- the aqueous conversion of [Co(C3H4N2)(OH)(H2O)4]²⁺ (octahedral, singlet, ligand bound by 1 ring N, protonated at ring N) to [Co(C3H3N2)(H2O)5]²⁺ (octahedral, quintet, ligand bound by 1 ring N), balanced by liquid water; ligand, in any protonation state: pyrazole: PBE0-D3(BJ)/SMD//B3LYP-D4 with no outer waters (remark: not checked against measurements) change in standard Gibbs free energy at 25 °C 5.2 kJ mol⁻¹
- amorphous MoO3 with 4.1 OH per nm² (a model of molybdenum's native oxide), reaction [C4H9S]* + MoCl5 → Cl* + [C4H9S]MoCl4 at a full inhibitor layer of butanethiol (bound by BuSH + OH* → C4H9S* + H2O; 4.1 per nm²), less one molecule per cell,, 1.46 nm² cell: HSE06-D3(BJ)//r²SCAN+rVV10 (remark: not checked against measurements; a structure isn't fully relaxed; one patch of a glass that a learned potential made; other bonds change too) reaction energy to the adsorbed products, relative to the separated reactants -0.58 eV